Computed values

When the (10-1) surface plane of Cs2 Sb3 Te6 (space group C2/m) is calculated with r²SCAN+rVV10, the work function is 4.29 eV. We ran r²SCAN+rVV10 on Ga2 P1 Sb1 (space group I-42d) (face: (0 0 1), rich: Sb) and found that its surface energy of the lowest termination of (001) at the Sb-rich limit is 1.03 J/m². We ran DFT-r2SCAN on a dilute O solute in TiV2C2 (space group Immm) and found that its heat of solution of O on C's site is -4.05 eV, its heat of solution of O on C's site at saturation is 1.24 eV and its change of volume by one atom of O on C's site is -1.2 Å³. We ran DFT-r2SCAN on Ti2 W1 (space group P-3m1) (without spin polarization) and found that its density is 9.50 g/cm³ and its states at Fermi level is 1.371 per eV per atom. When Mg2 O3 Zn1 (space group P-3m1) is calculated with r²SCAN+rVV10, the shear modulus is 107 GPa and the Young's modulus is 269 GPa. When the (221) surface plane of Pd5 Sn3 (space group Cmmm) (slab: large) is calculated with DFT-r2SCAN, the adsorption energy of H by r2SCAN is -0.37 eV, the adsorption energy of S by r2SCAN is -0.83 eV and the adsorption energy of H less that of S by r2SCAN is 0.46 eV. We ran r²SCAN+rVV10 on ZnBeSi2N4 (space group I-4) and found that its magnetic moment is 0.00 μB/atom. We ran r²SCAN+rVV10 on H2 S3 Si2 (space group P-42<sub>1</sub>c) and found that its formation energy is -0.51 eV/atom. When Li1 Nd2 Si2 (space group P4/mbm) is calculated with DFT-r2SCAN, the volume is 23.9 Å³/atom. When the (310) surface plane of O3 Sr2 Zn1 (space group Cmc2<sub>1</sub>) is calculated with DFT-r2SCAN, the surface energy is 0.47 J/m2. When the (150) surface plane of β-WB is calculated with DFT-r2SCAN, the work function is 4.71 eV. We ran r²SCANh on B1 Bi8 Ir7 O32 (space group P1) and found that its volume is 12.6 Å³/atom. When O40 Pb1 Pd8 Se15 (space group P1) is calculated with HSE06+D3, the formation energy is -0.62 eV/atom. We ran DFT-r2SCAN on Ga1 Ge24 Sc4 V23 (space group C2) and found that its volume is 15.1 Å³/atom. We ran DFT-r2SCAN on Ge4 Ni4 Sc3 (space group Immm) and found that its density is 6.68 g/cm³, its energy above competing phases is -22 meV/atom, its cohesive energy is 4.97 eV/atom and its states at Fermi level is 0.46 per eV per atom. We ran r²SCAN, against HSE06's band edges on interstitial hydrogen in Pd1 Si64 (space group P-43m) and found that its defect's donor level, below the conduction-band bottom is 0.26 eV, its defect's deepest level, from the nearer band edge is 0.26 eV, its defect's acceptor level, above the valence-band top is 0.95 eV and its formation energy of interstitial H⁺ at the valence-band top is 1.01 eV. We ran derived from HSE06, and from the study of self-trapping (r²SCAN, with the carrier's self-interaction removed), with any spin-orbit correction on SrPrScO4 (space group P212121) (remark: 4f levels left out) and found that its calculated band gap, with any spin-orbit shift, less the depth of the self-trapped hole's level is 3.96 eV. We ran DFT-r2SCAN on B6 Fe3 Ni20 (space group Fm-3m) and found that its volume is 9.6 Å³/atom. When the (110) surface plane of Ca2 O6 Ru1 Ti1 (space group P2<sub>1</sub>/c) is calculated with DFT-r2SCAN, the surface energy is 1.48 J/m2. When the (0001) surface plane of Ge1 In1 Te1 (space group R-3m) is calculated with RPBE, the adsorption energy of H by RPBE is 1.64 eV. When Al35 As36 Co1 (space group P-3m1) is calculated with DFT-r2SCAN, the volume is 18.0 Å³/atom. When Ba1 Be1 La2 O5 (space group P2<sub>1</sub>/c) is calculated with DFT-r2SCAN, the density is 6.60 g/cm³, the energy above competing phases is -43 meV/atom and the cohesive energy is 6.48 eV/atom. When Hf1 Mg2 Sc2 (space group I4/mmm) is calculated with DFT-r2SCAN, the shear modulus is 38 GPa and the Young's modulus is 93 GPa. When Ag1 Tl1 Y2 (space group Fm-3m) is calculated with DFT-r2SCAN, the volume is 25.5 Å³/atom.